Computed values

Formula	Space group	Case	Method	Result	experimental value
BiSbSe2Te	R3m	sheet, 1 layer	r²SCAN+rVV10	hole effective mass (harmonic mean over directions) 0.480 mₑ	-
ordered Sc0.8In0.2N	I4/m	(1 0 0) facet, 7.2 Å film	GGA-PBE	surface formation energy 1.41 J/m^2	-
rhombohedral barium titanate	-	-	rSCAN	theoretical energy band gap 2.95 eV	BaTiO3 (tetragonal, P4mm): band gap 3.26 eV (298 K)
titanium disulfide	-	atomically thin sheet	HSE	ionization potential 6.02 eV	-
P-gold(I) bromide	-	atomically thin sheet, 2 layers	LDA	ionization potential 5.54 eV	-
Al2SeS	R3m	sheet, 1 layer	MS2	electron affinity χ 3.95 eV	-
ZrSiO	P4/nmm	neutral Si vacancy (V(Si)), 24-atom cell	r²SCAN	mean outward displacement of first-shell atoms from the defect site -0.162 Å; maximum change in position of a host atom 0.162 Å	-
Hf4S2Se3Te3	P3m1	Se-site Sb (Sb(Se)) (site 1 of 3), 1 in 9	PBE+D3(BJ)	density of states N(E) averaged over approximately E_F ± 0.4 eV 0.268 states/eV per atom	-